| Compound | Space group | Method | Remark | Atomic volume [A^3/atom] |
|---|---|---|---|---|
| Cu<sub>3</sub>Nb<sub>2</sub>O<sub>8</sub> | No. 2 | r2SCAN | not the ground state | 11.5 |